First-principles data

With HSE06, we obtain for Ga_Si close to the interface of the a-SiO2/a-InGaZnO4 heterostructure, model no. 2 (2.8 Å into the amorphous SiO2 from interface 1, at a site bonded to 4 O) (remark: one site in one model; a metastable level; this method missed its lab check) a Fermi level above the amorphous InGaZnO4 VBM at which charge states 0 and -1 have equal formation energy of 0.65 eV, a CTL (0/-1) depth below the a-InGaZnO4 CBM of 1.97 eV, a Fermi level above the amorphous SiO2 VBM at which charge states 0 and -1 have equal formation energy of 1.97 eV and a CTL (0/-1) depth below the a-SiO2 CBM of 5.50 eV.

With rev-vdW-DF2, we obtain for Ti(HCl)Cp(NH)Cl2 adsorbed on N/Ti-terminated TiN(100) (remark: a bond is so stretched that an adsorbate may be little more than its pieces; some starts fell apart, so it may be short-lived) a closest Ti(ads)–N(surf) contact of 1.98 Å, a d_min(Ti_ads-Ti_surf) of 2.81 Å, a closest C(ads)–Ti(surf) contact of 2.42 Å, a closest Cl(ads)–Ti(surf) contact of 2.49 Å, a closest N(ads)–Ti(surf) contact of 2.02 Å and a longest carbon-carbon bond length in the adsorbate of 1.47 Å.

With HSE06 (relaxed in HSE06), we obtain for fluorine substituting for oxygen in amorphous indium gallium zinc oxide (In:Ga:Zn = 2:3:1) (remark: a learned potential made the glass; not checked against measurements; some of the neutral vacancies are shallow in r2SCAN, and may ionise in a larger cell) a standard deviation over sites of the Fermi level, counted upwards from the conduction band minimum, at which the ion takes two electrons and parts into a neutral O vacancy and a distant ion (charge +1) of 0.28 eV.

Calculations on the surface reaction Al(C2H5)2Br* → Al(C2H5)2* + Br* on aluminum-terminated D023-ZrAl3(110) with harmonic transition-state theory on rev-vdW-DF2 (remark: this method missed its lab check on barriers; a reactant or product has no intact minimum) yield a log10 of the forward rate coefficient in s⁻¹ at 200 °C of 11.6, a log10 of the forward rate coefficient in s⁻¹ at 300 °C of 11.7, a log10 of the forward rate coefficient in s⁻¹ at 400 °C of 11.7 and a common logarithm of the reaction probability per molecule striking the surface from the gas at 300 °C of 0.0.

With HSE06 on r²SCAN geometries, we obtain for an O atom (bonded to 2 Ga and 1 Zn at 1.82 to 2.03 Å) in amorphous In-Ga-Zn oxide (In:Ga:Zn = 1:3:6) (defect-free, quenched sample 7) (remark: such values missed their lab check; a learned potential made the glass) a nuclear quadrupole coupling constant C_Q of ¹⁷O of 5.32 MHz.

Calculations on an antipolar o-ZrO2 (100) film (Pbca, freestanding, 6 cation layers thick) (indexed on a 10.1 × 5.3 × 5.1 Å cell, with 2 × (O replaced by 2 F) on each face per 27 Å² cell) with r²SCAN on r²SCAN+rVV10 geometries (remark: not checked against measurements; the bare film is only metastable) yield a formation energy of the F-substituted slab from the clean slab and HF with loss of H2O, per O replaced by 2 F (negative if favourable) of -2.559 eV.

With rev-vdW-DF2, we obtain for the reaction SiBr4* → SiBr3* + Br* on Mo/Si-terminated tetragonal MoSi2(110) (remark: this method missed its lab check; the barrier may be too low, as DFT didn't follow the whole path) a forward barrier Ea,fwd, referenced to the adsorbed reactant of 0.33 eV and a TS energy vs. gas-phase reactant of -2.19 eV.

With GGA-PBEsol, we obtain for a cluster of 3 Ti atoms on a WS2 monolayer (lowest form found, unreacted with the surface) (remark: the same calculation in r2SCAN+rVV10 missed its lab check; the intact adatom is only metastable; rests on an intact structure that is metastable against reacting with the surface; a cluster reacted with the surface in this method) a −E_form per atom of the adsorbed cluster, relative to isolated adatoms (positive = stable) of 1.71 eV and a reaction energy for cluster(N) → cluster(N−1) + isolated adatom, all adsorbed of 3.49 eV.